At the PET-OMat-S (machine-learned potential) level, Rb₂CdGeSe₄ (I4̄2m, No. 121) shows a shear modulus (Hill average) of 8.21 GPa, a Young's modulus (Hill average) of 21.30 GPa, an elastic constant C11 of 29.25 GPa, an elastic constant C12 of 9.43 GPa, an elastic constant C13 of 6.41 GPa and an elastic constant C33 of 61.21 GPa.

According to MACE-MPA-0 (machine-learned potential), CsScTe₂ (P6₃/mmc, No. 194) has a shear modulus (Hill average) of 15.67 GPa, a Young's modulus (Hill average) of 39.59 GPa, an elastic constant C11 of 45.16 GPa, an elastic constant C12 of 18.20 GPa, an elastic constant C13 of 16.19 GPa and an elastic constant C33 of 61.01 GPa.

At the PET-OMAD-S (machine-learned potential) level, YPd₅Ga (P4/mmm, No. 123) shows a shear modulus (Hill average) of 49.06 GPa, a Young's modulus (Hill average) of 131.6 GPa, an elastic constant C11 of 192.8 GPa, an elastic constant C12 of 110.9 GPa, an elastic constant C13 of 111.5 GPa and an elastic constant C33 of 190.4 GPa.

At the SevenNet-l3i5 (machine-learned potential) level, Ti₃VCN₃ (Pmm2, No. 25) shows a shear modulus (Hill average) of 134.8 GPa, a Young's modulus (Hill average) of 347.7 GPa, a Poisson's ratio (Hill average) of 0.290, a longitudinal speed of sound in a polycrystal of 9.176 km/s, a transverse speed of sound in a polycrystal of 4.990 km/s and an elastic Debye temperature of 781.6 K.

At the DFT-PBEsol level, SrSiSO₆ (P312, No. 149) shows a shear modulus (Hill average) of 79.15 GPa, a Young's modulus (Hill average) of 200.4 GPa, an elastic constant C11 of 343.5 GPa, an elastic constant C12 of 110.7 GPa and an elastic constant C13 of 59.81 GPa.

At the PET-OMAD-S (machine-learned potential) level, ZrSiS (P4/nmm, No. 129) shows a shear modulus (Hill average) of 84.26 GPa, a Young's modulus (Hill average) of 208.0 GPa, an elastic constant C11 of 240.3 GPa, an elastic constant C12 of 93.53 GPa, an elastic constant C13 of 73.87 GPa and an elastic constant C33 of 216.1 GPa.

At the PET-OMAD-S (machine-learned potential) level, MoP (Pnma) shows a shear modulus (Hill average) of 118.1 GPa, a Young's modulus (Hill average) of 296.5 GPa, an energy relative to the WC type structure of 88.14 meV/atom, a Poisson's ratio (Hill average) of 0.255, a longitudinal speed of sound in a polycrystal of 6.952 km/s and a transverse speed of sound in a polycrystal of 3.985 km/s.

According to PET-MAD-S 1.6 (machine-learned potential), Sr₂Hf₃S₈ (C2/m, No. 12) has a shear modulus (Hill average) of 18.87 GPa, a Young's modulus (Hill average) of 50.86 GPa, a Poisson's ratio (Hill average) of 0.348, a longitudinal speed of sound in a polycrystal of 4.083 km/s, a transverse speed of sound in a polycrystal of 1.972 km/s and an elastic Debye temperature of 224.3 K.

At the rigid-ion Morse (force field) level, SrCaAl₄O₈ (F4̄3m, No. 216) shows a shear modulus (Hill average) of 17.42 GPa, a Young's modulus (Hill average) of 50.57 GPa, an elastic constant C11 of 177.5 GPa, an elastic constant C12 of 171.5 GPa, an elastic constant C44 of 44.63 GPa and a Poisson's ratio (Hill average) of 0.451.

According to DFT-r2SCAN, monoclinic NiP2 (C2/c) has a shear modulus (Hill average) of 76.62 GPa, a Young's modulus (Hill average) of 189.7 GPa, an energy relative to the pyrite structure of -2.27 meV/atom, a Poisson's ratio (Hill average) of 0.238 and a longitudinal speed of sound in a polycrystal of 6.990 km/s.

According to MACE-MPA-0 (machine-learned potential), Ta₂HfSi₃C₆ (P3m1, No. 156) has a shear modulus (Hill average) of 54.72 GPa, a Young's modulus (Hill average) of 148.3 GPa, an elastic constant C11 of 274.2 GPa, an elastic constant C12 of 115.6 GPa, an elastic constant C13 of 112.9 GPa and an elastic constant C33 of 309.6 GPa.

According to PET-MAD-S 1.6 (machine-learned potential), AgBO₂ (I4̄2d, No. 122) has a shear modulus (Hill average) of 85.65 GPa, a Young's modulus (Hill average) of 224.8 GPa, an elastic constant C11 of 338.0 GPa, an elastic constant C12 of 120.3 GPa, an elastic constant C13 of 154.2 GPa and an elastic constant C33 of 268.9 GPa.

At the SevenNet-0 (machine-learned potential) level, TaNb2Si2C5 (P3m1) shows a shear modulus (Hill average) of 61.12 GPa, a Young's modulus (Hill average) of 167.7 GPa, an elastic constant C11 of 309.5 GPa, an elastic constant C12 of 162.9 GPa, an elastic constant C13 of 162.9 GPa and an elastic constant C33 of 371.0 GPa.

According to MACE-MPA-0 (machine-learned potential), Zn₄Sn₂TeSe₅ (C2/m, No. 12) has a shear modulus (Hill average) of 15.40 GPa, a Young's modulus (Hill average) of 40.48 GPa, a Poisson's ratio (Hill average) of 0.314, a longitudinal speed of sound in a polycrystal of 3.034 km/s, a transverse speed of sound in a polycrystal of 1.580 km/s and an elastic Debye temperature of 185.3 K.

According to rVV10, NaSnGaF₆ (P3, No. 143) has a shear modulus (Hill average) of 17.33 GPa, a Young's modulus (Hill average) of 43.10 GPa, an elastic constant C11 of 71.53 GPa, an elastic constant C12 of 29.33 GPa and an elastic constant C13 of 9.44 GPa.

At the PET-OMAD-S (machine-learned potential) level, Ge₄SnSe₃Te₂ (R3m, No. 160) shows a shear modulus (Hill average) of 23.16 GPa, a Young's modulus (Hill average) of 58.69 GPa, an elastic constant C11 of 89.26 GPa, an elastic constant C12 of 25.59 GPa, an elastic constant C13 of 30.47 GPa and an elastic constant C33 of 44.88 GPa.